When I-42d MgSiAs2(001) on P-4m2 AlInP2(001) [zincblende (100)], fit 3 is calculated with r2SCAN+rVV10 with dielectric-dependent hybrid r2SCAN band edges (remark: not checked against measurements), the conduction offset (film less substrate) is -0.07 eV.
We ran r2SCAN+rVV10 with HSE06 band edges on Sc2S3 (001) on rhombohedral GeTe (11-20) (remark: this method missed its lab check) and found that its conduction offset (film less substrate) is -0.11 eV.
When hexagonal MoS2 (0001) on PbSe (111) is calculated with r2SCAN+rVV10 with HSE06 band edges (remark: this method missed its lab check), the conduction offset (film less substrate) is 0.26 eV.
We ran r2SCAN+rVV10 with HSE06 band edges on R3m BaTiO3(11-20) on Fm-3m PbS(100) (remark: this method missed its lab check) and found that its conduction offset (film less substrate) is 0.85 eV.
When PbSe (110) on As2Se3 (010) is calculated with r2SCAN+rVV10 with HSE06 band edges (remark: this method missed its lab check), the conduction offset (film less substrate) is -0.63 eV.
When ilmenite-type CaSnO3 (01-12) on Ba2BiSbO6 (0001) is calculated with r2SCAN+rVV10 with HSE06 band edges (remark: this method missed its lab check), the conduction offset (film less substrate) is 0.34 eV.
When F-43m AlP(110) on Cmcm TlI(001) is calculated with r2SCAN+rVV10 with HSE06 band edges (remark: this method missed its lab check), the conduction offset (film less substrate) is 0.29 eV.
When PbS (100) on As2O5 (100) is calculated with r2SCAN+rVV10 with HSE06 band edges (remark: this method missed its lab check), the conduction offset (film less substrate) is -0.36 eV.
When GeSb2Te4 (0001) on YTaO4 (001) is calculated with r2SCAN+rVV10 with HSE06 band edges (remark: this method missed its lab check), the conduction offset (film less substrate) is -1.96 eV.
We ran r2SCAN+rVV10 with HSE06 band edges on Fm-3m PbTe(110) on Pm-3m SrTiO3(110) (remark: this method missed its lab check) and found that its conduction offset (film less substrate) is -0.44 eV.
We ran r2SCAN+rVV10 with HSE06 band edges on Cmc21 Bi2GeO5(100) on Pnma CaMnO3(010) (remark: this method missed its lab check) and found that its conduction offset (film less substrate) is 1.89 eV.
We ran r2SCAN+rVV10 with HSE06 band edges on PbTe (111) on PtS2 (0001) (remark: this method missed its lab check) and found that its conduction offset (film less substrate) is -0.03 eV.
When WS2 (0001) on Bi2GeTe4 (0001) is calculated with r2SCAN+rVV10 with HSE06 band edges (remark: this method missed its lab check), the conduction offset (film less substrate) is 0.96 eV.
We ran r2SCAN+rVV10 with HSE06 band edges on Fm-3m GeTe(111) on Pnma BiF3(100) and found that its conduction offset (film less substrate) is -0.58 eV.
When I4/mmm Ba2SnO4(001) on Fm-3m PbS(100) is calculated with r2SCAN+rVV10 with HSE06 band edges (remark: this method missed its lab check), the conduction offset (film less substrate) is 1.54 eV.
We ran r2SCAN+rVV10 with HSE06 band edges on Imma Zn2SnO4(101) [spinel (111)] on P63/mmc K3Bi(0001) (remark: this method missed its lab check) and found that its conduction offset (film less substrate) is -0.01 eV.